DFT results

W3MoS5TeSe2 [Pm, monoclinic] / GFN1-xTB (tight binding) (remark: doubtful: it relaxed to a cell whose proportions differ from the given one's by over 8%) / electron effective mass m* 0.84 m₀
SnSi4C5 [Imm2, orthorhombic], neutral Si-on-C antisite (next to 3 Si), simulation box of 30 atoms / HSE06@PBE / calculated widest gap in the density of states around E_F 1.265 eV / calculated energy separation between the highest filled and lowest empty states 1.265 eV
Si3GeSn2 [P3m1, trigonal], P atom occupying a Sn lattice site (next to 4 Si), 12.5% P doping / GGA-PBE / mean density of states in a window of roughly ±0.4 eV centred on E_F 0.176 states/eV per atom
ScInN2(100) surface [C2/m, monoclinic], t_film = 13.6 Å / LDA / mean NN distance 2.216 angstrom / slab thickness between the outermost nuclei 11.38 angstrom / minimum atomic pair distance r_min 2.121 angstrom
B2 TiRu [Pm-3m], (110) surface, 8.6 Å film / r²SCAN+rVV10 (remark: doubtful: it includes the strain energy of another functional's geometry) / surface energy γ 3.1 J/m2
TaNbAsP [Imm2] / GGA-PBE / unit cell dimension a 3.389 angstrom / b lattice parameter 3.418 angstrom / unit-cell parameter c 11.61 angstrom / volumetric mass density 9.380 g/cm³ / mean NN distance 2.563 angstrom / minimum atomic pair distance r_min 2.532 angstrom
InAlBi2 [P-4m2], Ga substituting for Al, 1 in 8 / GGA-PBEsol / unit cell dimension a 4.608 angstrom / unit-cell parameter c 6.573 angstrom / average bond length at the dopant site (4 nearest neighbors) 2.760 angstrom / volumetric strain based on volume per atom -0.006 %
Sr2HfRuO6 [I4/m, tetragonal], Cl atom occupying an O lattice site (6-fold site), 8.33% Cl doping / r²SCAN / total spin moment m_s of the cell 3 μ_B / maximum spin magnetic moment on a single atom 1.385 μ_B
Li2Sn5 [P4/mbm], (100) surface, 15.3 Å film / GGA-PBEsol / mean NN distance 2.974 angstrom / slab thickness between the outermost nuclei 13.90 angstrom / minimum atomic pair distance r_min 2.900 angstrom
BiSbS3 [P21/m, monoclinic], two-dimensional (2D) nanosheet, 1 monolayer / optB88-vdW / electron affinity (EA) 5.4 eV
Bi3As5 [R3m, rhombohedral], neutral Bi-on-As antisite (next to 3 Bi), Bi-rich environment, 32 atoms per supercell / vdW-DF-cx (remark: doubtful: it includes the strain energy of another functional's geometry) / energy of formation 0.5 eV
BiAl3O6 [R3], Ge substituting for Bi, 1 in 4 / PBE+D3(BJ) / total spin moment m_s of the cell 1 μ_B / maximum spin magnetic moment on a single atom 0.287 μ_B
Ru2Si(001) surface [Pnma, orthorhombic], t_film = 14.8 Å / PET-OMAD-S (machine-learned potential) / surface energy γ 2.5 J/m2
titanium(IV) oxide-B(100) surface, t_film = 5.9 Å / GGA-PBE / surface energy γ 0.4 J/m2; vs lab value: TiO2 (rutile, P42/mnm): mean surface energy = 2.2 J/m² (anhydrous surface)
MnFeNi(110) surface [I4mm, tetragonal], t_film = 3.4 Å / MEAM (force field) / surface energy γ 1.9 J/m2
MnFePtNi9 [Amm2] / LDA (remark: doubtful: it includes the strain energy of another functional's geometry) / formation enthalpy 0.0 eV per atom